With PBE-D4, we obtain for −1.5% strained [Ni(NH2-pyz)Pt(CN)4] a SO2 binding energy of 74.4 kJ mol⁻¹, a CO2 binding energy of 40.7 kJ mol⁻¹, a maximum free sphere diameter D_f of 3.7 Å and a fractional free volume of 46.9 %.